Simulation summary

Calculations on Mg8Hg7Zn16SnS32 (P-42m) with r²SCANh yield a formation energy from the elements of -0.96 eV/atom.
With a search for hops corrected in HSE06 (with a learned potential, which alone relaxed some or all structures), we obtain for Sc<sub>3</sub>BO<sub>6</sub> (Cmc2<sub>1</sub>) (remark: here with no correction for the supercell's size) an activation energy for oxygen migration in all three dimensions by the vacancy mechanism, calculated with HSE06 of 1.08 eV.
Calculations on Sm<sub>2</sub>Ge<sub>2</sub>O<sub>7</sub> (C2/m) with HSE06 (remark: 4f levels left out) yield a theoretical E<sub>g</sub>^dir of 5.73 eV.
With r²SCAN+rVV10, we obtain for PdHfTe<sub>2</sub> (P2<sub>1</sub>/c) a mass density of 8.35 g cm⁻³, a decomposition energy (negative if stable) of 42 meV atom⁻¹ and a cohesive energy of the solid of 4.84 eV/atom.
Calculations on Li<sub>4</sub>Mn<sub>3</sub>Ti<sub>5</sub>O<sub>16</sub> (Pm) with r²SCAN+U (remark: the magnetic order is undecided) yield a net magnetic moment μ of 0.18 μB per atom.
Calculations on the (001) surface of YBi15O24 (Pm) with r²SCAN+rVV10 yield a γ<sub>surf</sub> of 0.61 J m-2.
Calculations on ZnHf23N12 (Pmm2) with r2SCAN yield a net magnetic moment μ of 0.00 μB per atom.
With r²SCAN+U, we obtain for Bi<sub>16</sub>Ni<sub>7</sub>MoO<sub>48</sub> (C2/m) a mass density of 8.29 g cm⁻³, a decomposition energy (negative if stable) of 43 meV atom⁻¹ and a total DOS at the Fermi energy of 0.06 per eV per atom.
With r2SCAN, we obtain for Sr<sub>3</sub>TeO<sub>6</sub> (R-3) a mass density of 5.39 g cm⁻³, a decomposition energy (negative if stable) of 20 meV atom⁻¹ and a cohesive energy of the solid of 5.01 eV/atom.
With r2SCAN, we obtain for Pt<sub>2</sub>NiGe (Fmmm) a formation energy from the elements of -0.32 eV/atom.
Calculations on the LaPm<sub>2</sub>Si<sub>4</sub> (001) surface (Immm) with r2SCAN yield a γ<sub>surf</sub> of 0.96 J m-2.
With r2SCAN, we obtain for a C interstitial (C<sub>i</sub>) in ordered Hf<sub>0.2</sub>Zr<sub>0.8</sub>C (I4/mmm) a C binding energy (one added atom) of -3.28 eV, a ΔV on adding one C atom of 12.1 Å3 and a difference in total cell magnetic moment (with minus without one interstitial C atom) of 0.00 μ_B.
Calculations on ZrNiGe<sub>2</sub> (P4/nmm) with r2SCAN yield a mass density of 7.58 g cm⁻³, a decomposition energy (negative if stable) of 48 meV atom⁻¹, a cohesive energy of the solid of 5.11 eV/atom and a total DOS at the Fermi energy of 0.55 per eV per atom.
Calculations on ZnNiTe<sub>3</sub>O<sub>8</sub> (C2) with r²SCAN+U yield a volume per atom of 14.5 Å³ per atom.
Calculations on O in an interstitial position (O<sub>i</sub>) in ScNiP (Pnma) with r2SCAN yield an O binding energy (one added atom) of 1.51 eV, a ΔV on adding one O atom of 9.6 Å3 and a difference in total cell magnetic moment (with minus without one interstitial O atom) of 0.00 μ_B.
Calculations on Ca3Ga2P4 (C2/c) with r²SCAN+rVV10 yield a formation energy from the elements of -1.05 eV/atom.
With r2SCAN, we obtain for the MnPdGe (20-21) surface (P-62m) an electron work function of 4.56 eV.
With PBEsol, we obtain for the NbCoB<sub>2</sub> (102) surface (Pnma) (spin polarisation off) a γ<sub>surf</sub> of 3.56 J m-2.
Calculations on Sr2Ni9Ge (Cmmm) with r2SCAN yield a formation energy from the elements of -0.08 eV/atom.
With BEEF-vdW, we obtain for Ni<sub>2</sub>Sn (P6<sub>3</sub>/mmc) a volume per atom of 14.3 Å³ per atom.
With r2SCAN, we obtain for Y<sub>2</sub>GeO<sub>5</sub> (C2/c) an elongation of the Wulff shape of 1.159, a flatness of the equilibrium crystal habit of 1.07, a Wulff area fraction of the main facet family of 28 %, a Wulff-shape surface energy Σγ_hkl A<sub>hkl</sub>/ΣA_hkl of 1.12 J m-2, an energy of formation of a 5 nm nanocrystal of -3.046 eV/atom and a particle sphericity from the Wulff construction of 0.92.
Calculations on Ba<sub>2</sub>PrRuO<sub>6</sub> (C2/m) with r²SCAN+rVV10, without spin-orbit coupling, averaged at 300 K, over all directions yield a direction-averaged hole mass of 3.72 m₀.
With HSE06, we obtain for ScAsO<sub>3</sub> (R3m) a theoretical E<sub>g</sub>^dir of 5.78 eV.
Calculations on GaAlSb2 (R3m) with the study of doping limits (r²SCAN+rVV10, against HSE06's band edges) yield an n-type doping limit below the conduction band minimum of -0.27 eV, a VBM-referenced Fermi energy at the hole-doping limit of -0.70 eV and a max(n-type doping limit below CBM, p-type doping limit above VBM) of -0.27 eV.
Calculations on the cubic Mg<sub>2</sub>Ge (111) surface (atoms: as cut) with DD-RSH-CAM, as a correction to r²SCAN yield an E<sub>vac</sub> − E<sub>VBM</sub> (DD-RSH-CAM) of 3.03 eV and a depth of the DD-RSH-CAM conduction band minimum below the vacuum level of 2.54 eV.
Calculations on the Lu<sub>7</sub>Ni<sub>2</sub>Te<sub>2</sub> (010) surface (Imm2) (spin polarisation off) with PBEsol yield an electron work function of 3.78 eV.
Calculations on the ScTiO (110) surface (P4/nmm) with r²SCAN+rVV10 yield a γ<sub>surf</sub> of 1.60 J m-2.
Calculations on Pb7MgGa16Te16Se16 (C2) with HSEsol yield a volume per atom of 28.5 Å³ per atom.
With r²SCANh, we obtain for Ag<sub>8</sub>BiRh<sub>7</sub>S<sub>16</sub> (Cm) a volume per atom of 20.0 Å³ per atom.
With r2SCAN, we obtain for Pd2Sn (Pnma) a formation energy from the elements of -0.53 eV/atom.
When TmIr2 (Fd-3m) is measured, the saturation moment per atom is 0.973 μB (cubic Laves). Calculations on C15 TmIr<sub>2</sub> with r2SCAN (remark: 4f moments left out) yield a net magnetic moment μ of 0.00 μB per atom.
With r2SCAN, we obtain for Y<sub>11</sub>Ni<sub>4</sub>In<sub>9</sub> (Cmmm) a shear modulus μ of 37 GPa and an elastic modulus (E) of 95 GPa.